Calculated properties

compound	symmetry	system	method	result	expt.
(001) GaAlP2 surface	P2/m	slab thickness = 19.4 Å	GGA-PBEsol	E_vac − E_VBM 4.77 eV	-
Pd2Si	Fm-3m	-	HSE	computed bandgap 0.00 eV	Pd2Si (P-62m): band gap = 0 eV (a metal, no gap)
Ir2Ni3Cu3Al8	P4mm	lithium substituting for copper (LiCu) (next to 8 Al, 1 Cu and 5 Ir), site fraction 1/6	HSE	substitutional energy -0.40 eV	-
paraguanajuatite (Bi2Se3)	-	sulfur substituting for selenium (SSe) (6-fold site), site fraction 1/21	HSE06+D3(BJ)	substitutional energy -0.13 eV	-